DFT results

| Crystal | Case | Method | Remark | Result |
|---|---|---|---|---|
| amorphous oxide with a metal composition of In:Ga:Zn = 1:4:1 | In atom (with a share of the trapped electrons; neighbours O at 2.09, 2.25, 2.34 and 2.45 Å; nearest metal Ga at 2.61 Å; 1.09 Å from the defect) at an O vacancy (charge 0; the missing O was bonded to 1 In and 2 Ga; nearest metals In at 1.1 Å, Ga at 1.5 Å, Ga at 3.2 Å, Ga at 3.3 Å and Ga at 3.4 Å) | LAK on r2SCAN geometries | such values missed their lab check, which had only other elements; a learned potential made the glass; includes a lasting rearrangement of the glass | QCC C_Q for In-115 -489 MHz; EFG asymmetry parameter η 0.11 |
| amorphous In-Zn oxide (In:Zn = 1:1) | In atom (bonded to 5 O; 3.94 Å from the defect) at an O vacancy holding two H (charge +2; as one H on metal and a hydroxyl; the missing O was bonded to 4 In; nearest metals In at 2.0 Å, In at 2.1 Å, In at 2.4 Å, In at 2.6 Å and In at 3.5 Å) | LAK on r2SCAN geometries | such values missed their lab check, which had only other elements; a learned potential made the glass | QCC C_Q for In-115 -387 MHz |
| a-In-Ga-O (cation ratio In:Ga = 3:1) | In atom (bonded to 6 O at 2.04 to 2.54 Å), defect-free, quenched sample 3 | HSE06 on r2SCAN geometries | such values missed their lab check, which had only other elements; a learned potential made the glass | QCC C_Q for In-115 -399 MHz |
| amorphous oxide with a metal composition of In:Ga:Zn = 4:2:3 | In atom (bonded to 5 O; 3.22 Å from the defect) at interstitial H (charge +1; as a hydroxyl; nearest metals In at 2.6 Å, In at 2.7 Å, Zn at 2.9 Å, In at 3.2 Å and In at 3.3 Å) | HSE06 on r2SCAN geometries | such values missed their lab check, which had only other elements; a learned potential made the glass | QCC C_Q for In-115 292 MHz |